Simulation summary

## OH-terminated amorphous Al2O3 (7.2 OH nm⁻²), tetrakis(dimethylamido)molybdenum adsorbed on a full inhibitor layer of (dimethylamino)trimethylsilane (bound by SiMe3(NMe2) + H* → SiC3H9* + C2H7N; 2.7 per nm²), 1.11 nm² slab cell, gas phase at 10 Pa
transition-state theory on optB88-vdW//r2SCAN+rVV10 results
remark: not checked against measurements; one patch of a glass that a learned potential made; the slab has a lower form; with estimated vibrations
log10 of the equilibrium fractional coverage by the intact molecule, ignoring reactions (250 °C): -6.5

## NH2/NH-terminated amorphous Si3N4 (4.3 NH2/nm², 4.3 NH/nm²), tricarbonyl(2,3-dimethylbutadiene)ruthenium adsorbed on a full inhibitor layer of acetylacetone (enol) (bound by Hacac + NH2* → C5H7O2* + NH3; 3.4 per nm²), 1.16 nm² slab cell, gas phase at 10 Pa
transition-state theory on HSE06-D3(BJ)//r2SCAN+rVV10 results
remark: not checked against measurements; one patch of a glass that a learned potential made; the slab has a lower form; with estimated vibrations
log10 of the equilibrium fractional coverage by the intact molecule, ignoring reactions (250 °C): -9.5

## clean W(110), tetrakis(dimethylamido)hafnium adsorbed on a full inhibitor layer of 1-hexyne (bound by BuCCH → C6H9* + ½ H2; 5.4 per nm²), 1.48 nm² slab cell, gas phase at 10 Pa
transition-state theory on r2SCAN+rVV10 results
remark: not checked against measurements; with estimated vibrations
log10 of the equilibrium fractional coverage by the intact molecule, ignoring reactions (250 °C): -9.7

## bare Ru(0001), HfCl4 adsorbed on a full inhibitor layer of iodoethane (bound by EtI → C2H4* + I* + ½ H2; 2.5 per nm²), less one molecule per cell,, 1.57 nm² cell, gas at 10 Pa
transition-state theory on optB88-vdW//r2SCAN+rVV10 results
remark: not checked against measurements; with estimated vibrations
log10 of the equilibrium fractional coverage by the intact molecule, ignoring reactions (250 °C): 0.0

## clean Cu(111), tetrakis(dimethylamido)hafnium adsorbed on a full inhibitor layer of ethanethiol (bound by EtSH → C2H5S* + ½ H2; 6.1 per nm²), less one molecule per cell,, 1.48 nm² slab cell, gas phase at 10 Pa
transition-state theory on rev-vdW-DF2//r2SCAN+rVV10 results
remark: not checked against measurements; with estimated vibrations
log10 of the equilibrium fractional coverage by the intact molecule, ignoring reactions (250 °C): -10.0

## dried a-SiO2 with strained, exposed Si sites and 1.4 free OH/nm², methylsilane adsorbed, 1.45 nm² slab cell, gas phase at 10 Pa
transition-state theory on r2SCAN+rVV10 results
remark: not checked against measurements; one patch of a glass that a learned potential made; the slab has a lower form
log10 of the equilibrium fractional coverage by the intact molecule, ignoring reactions (250 °C): -7.7

## bare TiN(100), bis(cyclopentadienyl)ruthenium adsorbed on a full inhibitor layer of trimethoxy(propyl)silane (bound by Si(nPr)(OMe)3 → SiC5H13O2* + CH3O*; 1.7 per nm²), less one molecule per cell,, 1.78 nm² cell, gas at 10 Pa
transition-state theory on r2SCAN+rVV10 results
remark: not checked against measurements; with estimated vibrations
log10 of the equilibrium fractional coverage by the intact molecule, ignoring reactions (250 °C): -4.1

## a-Si2N2O (NH2: 1.7 nm⁻², OH: 3.4 nm⁻², NH: 3.4 nm⁻²), PCl3 adsorbed, 1.18 nm² slab cell, gas phase at 10 Pa
transition-state theory on ωB97M-V//r2SCAN+rVV10 results
remark: not checked against measurements; one patch of a glass that a learned potential made; the slab has a lower form
log10 of the equilibrium fractional coverage by the intact molecule, ignoring reactions (250 °C): -7.4